α-cristobalite SiO₂(101) surface with 4.9 single silanol groups per nm², band of the antisymmetric C-H stretch of CH3 bonded to Ga (4 modes per cell) at the reacting site after the step Hf-O-H* + GaMe3 → Hf-O-GaMe2* + CH4 (earlier: HfCl4 binds at O-H and loses Cl as HCl, then H2O replaces the grafted group's Cl with OH, releasing HCl (three times)), in-plane cell area of 1.6 nm² by rev-vdW-DF2 (remark: such values missed their lab check in r2SCAN+rVV10; the product may have lower forms) -> intensity-weighted mean harmonic frequency 3029 cm-1
surface reaction SiH₃CH₃* → SiH₂CH₃* + H* on silicon-terminated tetragonal WSi₂(112) precovered with 4.0 N(CH₃)₂/nm², in-plane cell area 1.24 nm² by harmonic transition-state theory on rev-vdW-DF2 (remark: this method missed its lab check on clean surfaces' barriers) -> log10(k_f/s⁻¹) at 200 °C 1.1, log10(k_f/s⁻¹) at 300 °C 2.8, log10(k_f/s⁻¹) at 400 °C 4.0, log10 of the backward rate constant in site⁻¹ s⁻¹ at 300 °C and unit coverages -0.3, log10 of the reactive uptake coefficient at 300 °C, excluding site blocking by the layer -10.0
the gas-phase reaction HfI(OMe)3 → Hf(OMe)3 + I by a collision-limit estimate on CCSD(T)//PBE0-D3(BJ) (remark: not checked against measurements) -> maximum possible log10 k∞ at 200 °C, k∞ in s⁻¹ -24.1, maximum possible log10 k∞ at 300 °C, k∞ in s⁻¹ -16.8, maximum possible log10 k∞ at 400 °C, k∞ in s⁻¹ -11.6
cobalt aluminide (Pm3̄m), (100) biaxial tension, equal in-plane strains, zero out-of-plane normal stress by DFT-r2SCAN (remark: run without spin, though a magnetic state lies lower at the highest stress) -> strain energy at 0.8% biaxial strain 1.6 meV/atom, strain energy at 2% biaxial strain 10.2 meV/atom, strain energy at 4% biaxial strain 40.2 meV/atom
Si₂N₂O on (001) silicon, Si dangling bond (backed by three Si, a centre of the Pb family) with added OH near the interface, distance from interface 1 into the Si: 0.9 Å by DFT-r2SCAN (remark: one site in one model; the site was built around H, so may be tight; a lower structure may be missing; its depth differs with its charge; not checked against measurements) -> E_B vs. free OH radical, positive if bound, constant charge 0 4.25 eV, energy released on binding a free OH radical, E_F at the VBM of Si 4.25 eV, ΔE_b (positive if bound) vs. free •OH, E_F = (E_VBM + E_CBM)/2 of Si 4.25 eV, energy released on binding a free OH radical, Fermi level at the conduction band minimum of Si 4.25 eV
non-crystalline In-Ga oxide of metal composition In:Ga = 1:2, In atom (with a share of the trapped electrons; neighbours O at 2.11, 2.32, 2.35, 2.39 and 2.44 Å; nearest metal In at 2.86 Å; 2.84 Å from the defect) at interstitial H (charge -1; as a hydroxyl; nearest metals Ga at 2.5 Å, Ga at 2.5 Å, Ga at 2.5 Å, Ga at 2.6 Å and In at 2.8 Å) by DFT-r2SCAN (remark: not checked against measurements; a learned potential made the glass; metals trap two of the electrons, and in HSE06 such forms are almost never as stable as charge +1; includes a lasting rearrangement of the glass; without the cell's charged background, about 0.2 eV higher per unit of positive charge; with the core hole its sign may differ) -> In 1s binding energy shift without final-state effects, relative to the In average in the defect-free film 0.39 eV, initial-state In 1s core-level binding energy shift relative to the same atom in the defect-free structure 0.20 eV
disilicon dinitride oxide (Cmc2₁), vacancy–Al complex (Vac_O–Al_Si), global-minimum configuration found for each charge state by DFT-HSE06 (remark: not checked against measurements) -> ΔV_rel (q = -1, E_F = E_V) 1.3 Å3, trace of the relaxation volume tensor for q = -1, E_F at the CBM -8.0 Å3, rate of change of the formation energy with equibiaxial tensile strain in (001), charge -1, Fermi level at the top of the valence band 47 meV/%, strain derivative of the defect formation energy under uniaxial tension along [100], charge state -1, Fermi level at the VBM 65 meV/%
acac release from adsorbed SiIOC(CH₃)(CHC(CH₃)(O)) to give adsorbed acac and adsorbed SiI on Sc/Si-terminated ScSi(010) (axes c < a < b), acac: acetylacetonate by harmonic transition-state theory on rev-vdW-DF2 (remark: this method missed its lab check on barriers; close to its periodic image, so may depend on the cell's size; the path may rise further; the barrier may be far too high, as the path may not begin at the reactant's lowest pose; only an estimate, as no saddle converged; further bonds break past the saddle) -> log10(k_f/s⁻¹) at 200 °C 3.2, log10(k_f/s⁻¹) at 300 °C 4.8, log10(k_f/s⁻¹) at 400 °C 6.0, log10 of the backward rate constant in site⁻¹ s⁻¹ at 300 °C and unit coverages -2.4
the aqueous oxidation of the Si-H bond of SiH(GeH3)(OH)-H (a cluster model of SiGe) by H2O2, 3 further explicit waters, etchant at 1 mol/L, multistep oxidation by B3LYP-D4/C-PCM (remark: this method missed its lab check) -> Gibbs energy change at 25 °C on going from the structure at the foot of the ωB97M-V barrier to the one at its top 113.5 kJ/mol
Si(NH₂)F₂-NHSiH₃ + N(CH₃)₄⁺/OH⁻ reaction in water (Si–N cleavage, silicon nitride cluster model), associative reaction path, 1 M etchant as a preformed complex, 3 added explicit waters by ωB97M-V/C-PCM//B3LYP-D4 (remark: this method missed its lab check; ωB97M-V's Si-N barriers are far below those from measured etch rates) -> activation free energy at 25 °C (largest rise from the reactants or any earlier minimum) 70.1 kJ/mol, log10 of the per-bond transition state theory rate in s⁻¹ at 25 °C with 1 M preformed etchant complex 0.5
baddeleyite-type hafnia, Zr–Al complex (Zr_Hf–Al_Hf), charge 0, spin 1/2, about C1 symmetry, nucleus: O with 3 Hf at 2.02 to 2.16 Å, 2.93 Å from the atom with the most spin by r2SCAN on HSE06 geometries (remark: a lower, rearranged state exists) -> ¹⁷O quadrupole coupling constant -1.00 MHz, ∫(ρ↑ − ρ↓) dV over the atom's Voronoi cell 0.031 electrons
(Na, F) co-substituted perovskite SrZrO₃ (1 Na on Sr sites and 1 F on O sites per 8 formula units), lowest in energy of the configurations tested, no applied stress, space group Pm, referred to pseudocubic axes a ≤ b ≤ c by DFT (LDA) (remark: not checked against measurements; includes local shifts around the defects) -> mean Zr polar displacement along the a axis 0.027 angstrom, site-averaged Zr polar displacement δ_b 0.009 angstrom, polar displacement parallel to c averaged over zirconium sites 0.000 angstrom
α-Al2O3 (R-3c), vanadium (V, which isn't a vacancy) on Al's site, net spin 2 μB at charge 0 and 3 μB at charge -1 by DD-r2SCAN (remark: such values missed their lab check) -> E_rel (q = 0, from the q = -1 geometry) 1.23 eV, HR factor, q = 0, starting at the q = -1 geometry 13, effective vibrational quantum ħΩ at charge 0 along the generalized coordinate Q between charge states 0 and -1 85 meV, E_rel (q = -1, from the q = 0 geometry) 1.23 eV, HR factor, q = -1, starting at the q = 0 geometry 14, effective vibrational quantum ħΩ at charge -1 along the generalized coordinate Q between charge states 0 and -1 83 meV
reaction MoH2Cp2* → MoHCp2* + H* on Mo(110) precovered with 4.6 H per nm², in-plane cell area 1.75 nm² by optB88-vdW//rev-vdW-DF2 (remark: the same calculation in rev-vdW-DF2 missed its lab check on clean surfaces' barriers) -> ΔE_a,app (covered − clean), with gas-phase reference states 0.13 eV
the aqueous conversion of [Fe(CH2N5)(OH)(H2O)4] (octahedral, quintet, ligand bound by 1 ring N) to [Fe(CH2N5)(OH)(H2O)3] (trigonal bipyramidal, quintet, ligand bound by 1 ring N), balanced by liquid water; ligand, in any protonation state: 5-aminotetrazolate by ωB97M-V/SMD//B3LYP-D4 with 12 explicit outer waters and a learned potential's vibrations (remark: not checked against measurements; unsure by about 10 kJ/mol) -> standard Gibbs free energy change at 25 °C 0.0 kJ/mol
bare GaAs(110), band of the As-Si stretch of Si bonded to As and three C (one mode per cell) at the reacting site after the step SiMe3(NMe2) → SiMe3* + NMe2*, 1.4 nm² cell by r2SCAN+rVV10 (remark: the product may have lower forms) -> harmonic normal-mode frequency 337 cm-1, harmonic frequency of the deuterated isotopologue (D replacing H) 317 cm-1
non-crystalline In-Zn oxide of metal composition In:Zn = 1:2, O atom (of those within 4 Å) whose 1s level changes most at an O vacancy (charge 0) by DFT-r2SCAN (remark: such values missed their lab check; a learned potential made the glass; some sites may ionize in a larger cell; some sites aren't minima in HSE06; some sites include a lasting rearrangement of the glass) -> mean absolute nuclear quadrupole coupling constant C_Q of oxygen-17 across 26 sites 2.89 MHz, minimum absolute nuclear quadrupole coupling constant C_Q of oxygen-17 among 26 sites 1.22 MHz, greatest magnitude of C_Q = e²qQ/h for ¹⁷O among 26 sites 5.66 MHz, 1σ scatter of absolute ¹⁷O C_Q values over 26 sites 1.26 MHz, mean magnitude of the ¹⁷O quadrupolar coupling constant C_Q over the 8 sites coordinated by 2 In and 2 Zn 2.61 MHz, mean magnitude of the ¹⁷O quadrupolar coupling constant C_Q over the 3 sites coordinated by 1 In and 2 Zn 4.41 MHz
reactant complex (RC) of the protolysis Mo(NH₂)₃Cl(g) + NH₃(g) → Mo(NH₂)₄(g) + HCl(g), triplet state by ωB97M-V//ωB97X-D3(BJ) (remark: not checked against measurements) -> enthalpy relative to the separated reactants at 298 K -84.1 kJ/mol
(100)-oriented germanium (2×1 surface, 1 OH + 1 H on each dimer, all OH on one side of the dimer row), etch step (*Ge)2(*GeH)Ge(OH) + HCl(g) → (*Ge)2(*GeH)GeCl + H2O(g) (HCl replacing OH), Ge with initial-state bonds to O at 1.80 Å and to Ge at 2.44, 2.45 and 2.52 Å, 1.80 Å bond cleaving, in a 1.28 nm² cell by HSE06-D3(BJ)//r2SCAN+rVV10 (remark: not checked against measurements; a proton is already shared or passed in the adsorbed state) -> adsorption energy E_ads before reaction (negative = exothermic) -0.74 eV
Mg at the coincidence interface of Ir(111) with N-terminated TiN(111), one solute atom per 1.02 nm², matched at 16:13 surface cells, rotated by 13.9°, TiN strained by 0.8% and 0.8% by RPBE (remark: the same calculation in r2SCAN missed its lab check; an idealized interface, with no sites tried inside the TiN) -> Rice-Wang change in work of separation per solute atom, solute on the Ir fracture surface (negative if embrittling) -0.79 eV
polar orthorhombic (Pca21) HfO2 with Si on 3.12% of the cation sites and Sn on 3.12% of the cation sites, stress-free, one quasi-random Hf30SiSnO64 cell, uniform polarization reversal through the tetragonal structure by r2SCAN+rVV10 (remark: the tetragonal structure is distorted) -> transition-state cell volume normalised by the number of cation sites 33.34 Å3, calculated energy gap (at the transition state) 4.5 eV
amorphous In-Ga-Zn oxide (In:Ga:Zn = 2:1:1), In atom (bonded to 6 O; 3.48 Å from the defect) at an O vacancy (charge +2; the missing O was bonded to 2 In and 1 Ga; nearest metals In at 2.0 Å, In at 2.3 Å, Ga at 2.5 Å, In at 3.1 Å and In at 3.4 Å) by DFT-r2SCAN (remark: such values missed their lab check, which had only other elements; a learned potential made the glass; includes a lasting rearrangement of the glass) -> C_Q (e²qQ/h) of ¹¹⁵In 95 MHz, EFG asymmetry parameter η 0.53
fluorinated ZnO(101̄0) surface of wurtzite, 11.9 F per nm², surface Zn atom (bonded to 2 O and F, and to I of the adsorbate; 1.1 Å below the adsorbate-free surface's top heavy atom) beside reacted SiH2I2 (split into FH2ISi (with F from the slab, with no bond to the surface) and I (on Zn)), at a coverage of 0.75/nm² by r2SCAN on r2SCAN+rVV10 geometries (remark: the surface is metastable, as it has a lower form; other products may be lower) -> Zn Bader charge (ground state) 1.21 e, final-state partial charge on Zn from Bader analysis, including the charge of the core hole 1.73 e
V_O + N near the interface of o-HfO₂(100) on amorphous SiO₂, in o-HfO₂, 0.3 Å away from interface 1 by TASK (remark: one site in one model; the defect moves or rebonds away from this site; includes a wider rearrangement of the stack; the same calculation in HSE06 missed its lab check) -> CTL (+5/0) relative to the o-HfO₂ VBM 1.49 eV, CTL (+5/-1) relative to the o-HfO₂ VBM 1.48 eV
β-ZrF₄ (1̄11) facet, reaction Zr(OCH3)3* + F* + CH3OH(g) → Zr(OCH3)4* + HF(g) at a top Zr atom (originally bonded to 6 F), surface area of 1.80 nm² per cell by r2SCAN+rVV10 (remark: not checked against measurements; a state may be metastable) -> reaction energy of the ligand's uptake 0.44 eV
niobium disilicide (P6₂22), substitutional Au impurity at the Si site by DFT-r2SCAN (remark: not checked against measurements) -> solution energy of Au relative to bulk Au and bulk Si 1.75 eV
HfF4(100), ligand transfer F* + BCl3 → Cl* + BFCl2, which hands Cl to a top Hf atom (originally bonded to 6 F), 1.52 nm² cell by r2SCAN+rVV10 (remark: this method missed its lab check on barriers; a more strongly bound state lies off this path) -> maximum energy climb along the path through desorption, from any state to a later one 0.29 eV
hexagonal 4H-SiC(0001) with one OH per top-layer Si, ordered monolayer of the silanetriol C12H25F3O3Si (O-H* + R-Si(OH)3 → O-Si(OH)2R* + H2O, R = 12,12,12-trifluorododecyl), 1-molecule cell, 4.07 molecules/nm² by r2SCAN+rVV10 on rev-vdW-DF2 geometries (remark: not checked against measurements; on the hexagonally stacked one of this polytype's two terraces; the silanes aren't cross-linked) -> energy of reaction per attached molecule starting from the unfunctionalised substrate and the gas (negative if downhill) -1.44 eV
grain-boundary diffusion of Ca along the Σ11 (113)[11̄0] symmetric tilt boundary of fcc Rh by DFT-PBEsol (remark: the same calculation in r2SCAN missed its lab check) -> segregation energy from the energetically most favorable site in bulk rhodium (negative if exothermic) -0.61 eV
a 4-atom Fe cluster on monolayer 1T-PtSe2, unreacted with the surface by r2SCAN+rVV10 (remark: this method missed its lab check; rests on an intact structure that is metastable against reacting with the surface; the flat form isn't level) -> E_upright/heaped − E_flat -0.27 eV
anatase TiO₂/HfO₂ (100) superlattice, 3 and 1 cation planes in turn, stress-free, space group P21/m, the ideal anatase cell's axes, single domain at 0 K and fixed strain by r2SCAN+rVV10 with PBEsol's Born charges and ε∞ (remark: this method missed its lab check) -> lowest principal static dielectric constant 23.9, middle eigenvalue of the static dielectric tensor 67.8, maximum static dielectric eigenvalue ε_max 85.1
cubic indium(III) oxide, vacancy–Mg complex (Vac_In–Mg_In), first In site 6-coordinate by O, mean 2.18 Å, second In site 6-coordinate by O, mean 2.19 Å, spin-only moments 0 μB (charge -2) and 1 μB (charge -3), charge -2 in a higher-lying local minimum by HISS (remark: one charge is never the lowest (negative U); the pair isn't bound at some charges) -> total mass-weighted distortion ΔQ (-2/-3) 7.65 amu^½ Å, largest shift in atomic position between the relaxed -2 and -3 charge states 1.40 angstrom